compound	space group	functional	conduction-band effective mass [m0]	experimental value
BeZnSi<sub>2</sub>As<sub>4</sub>	I-4	r²SCAN	0.35	-
RbTl2ReF8	P2/m	r²SCAN	47.00	-
Cu<sub>2</sub>ZnSiS<sub>4</sub>	Pc	r²SCAN	0.25	-
K<sub>2</sub>NaInSb<sub>2</sub>	Cmce	r2SCAN+rVV10	0.29	-
RbCaCrCl<sub>6</sub>	P-31c	r2SCAN+U+rVV10	28.00	-
cubic HfO2	Fm-3m	r²SCAN	0.91	-
Rb<sub>3</sub>Y<sub>3</sub>HfSe<sub>8</sub>	R-3m	r2SCAN+rVV10	0.63	-
AcSiBO<sub>5</sub>	P3<sub>1</sub>21	r²SCAN	0.44	-
BaAg<sub>2</sub>ZrS<sub>4</sub>	I222	r2SCAN+rVV10	0.79	-
RbHf<sub>2</sub>Br<sub>9</sub>	P2/c	r2SCAN+rVV10	3.00	-
RaPbTeO<sub>6</sub>	P312	r²SCAN	0.45	-
KTlIn2Cl4	P2/m	r2SCAN+rVV10	0.39	-
Cs<sub>4</sub>SrPu<sub>3</sub>O<sub>12</sub>	Im-3m	r²SCAN	3.50	-
Li3Cr2PuSe6	C2/m	r²SCAN	1.30	-
pseudocubic CdIn<sub>2</sub>Se<sub>4</sub>	-	r2SCAN+rVV10	0.16	electron mass = 0.15 m_e (α, 300 K, thermoelectric power)
C<sub>13</sub>H<sub>14</sub>N<sub>6</sub>O<sub>2</sub>	P-1	r2SCAN+rVV10	5.30	-
Ag2IrF6	C2/m	r²SCAN	6.10	-
NpH<sub>2</sub>F<sub>4</sub>	P2/m	r2SCAN+rVV10	9.50	-
C<sub>21</sub>H<sub>21</sub>ClSn	R3	r2SCAN+rVV10	4.20	-
NaVCl<sub>4</sub>	C2/c	r2SCAN+U+rVV10	5.80	-
MgV<sub>2</sub>Te<sub>2</sub>O<sub>10</sub>	P-1	r²SCAN	4.40	-
Pb<sub>2</sub>SiSe<sub>4</sub>	P2<sub>1</sub>/c	r2SCAN+rVV10	0.49	-
Pb3(BO3)2	C2/m	r2SCAN+rVV10	0.59	-
double perovskite La<sub>2</sub>MgPtO<sub>6</sub>	-	r²SCAN	1.90	-